First-principles data

According to DFT (r2SCAN), InCuRh2 (space group Fm-3m) has a computed band gap of 0.00 eV.
According to DFT (r2SCAN), TiK2SiO5 (space group P1) has a computed band gap of 4.28 eV.
According to hybrid DFT (HSE06), scandium tribromide (ScBr3) (space group R-3) has a computed band gap of 4.25 eV. In experiments on it, the optical gap is 3.5 eV (p to d band edge, approximate, optical absorption).
At the hybrid DFT (HSE06) level, Ge (space group P43212) shows a computed band gap of 0.94 eV.
At the DFT-PBE level, AlLiNa4O4 (space group C2/c) shows a computed band gap of 2.48 eV.
At the hybrid DFT (HSE06) level, Zn3La3Ge2SbO14 (space group P321) shows a computed band gap of 4.84 eV.
At the hybrid DFT (HSE06) level, UCa2SrN4 (space group Fmm2) shows a computed band gap of 2.61 eV.
According to DFT-PBE, BaGa2As2 (space group R-3m) has a computed band gap of 0.00 eV.
According to hybrid DFT (HSE06), Mn3Li2Te4 (space group I-42m) has a computed band gap of 2.49 eV.
According to hybrid DFT (HSE06), NbLa2NaO6 (space group P21/c) has a computed band gap of 5.23 eV.
According to r2SCAN+U, AlGaCoO4 (space group Imma) has a computed band gap of 3.37 eV.
According to DFT-PBE, BeB3O5F (space group P1) has a computed band gap of 7.54 eV.